Computed values

- Li4PCl in R-3m, (11-20) surface, 8.4 Å film: DFT-PBE electron affinity (EA) 2.6 eV
- Ge2PBr in Pmn2_1, two-dimensional (2D) nanosheet, 2-layer-thick film: DFT-r2SCAN electron affinity (EA) 4.3 eV
- Bi3SbTe6 in Pm, two-dimensional (2D) nanosheet, 2-layer-thick film: DFT (LDA) electron affinity (EA) 4.7 eV
- AlPO4 in I-4, (100) surface, 10.1 Å film: HSE06@PBE electron affinity (EA) 4.0 eV